{"formula": "La12Cu5Sn", "sg": "Immm, No. 71", "xc": "r²SCAN", "plasma frequency ω_p [eV]": 1.83, "square root of the mean-square Fermi velocity [×10⁵ m/s]": 2.02, "bulk resistivity × electron mean free path [×10⁻¹⁶ Ω m²]": 32.3, "minimum plasma energy ħω_p [eV]": 1.77, "largest intraband plasma frequency [eV]": 1.91, "ρ × λ (best axis) [×10⁻¹⁶ Ω m²]": 31.3}
{"formula": "Sc3Nb2C4", "sg": "C2/m, No. 12", "xc": "r²SCAN", "plasma frequency ω_p [eV]": 2.51, "square root of the mean-square Fermi velocity [×10⁵ m/s]": 3.01, "bulk resistivity × electron mean free path [×10⁻¹⁶ Ω m²]": 25.3, "minimum plasma energy ħω_p [eV]": 1.98, "largest intraband plasma frequency [eV]": 2.97, "ρ × λ (best axis) [×10⁻¹⁶ Ω m²]": 19.8}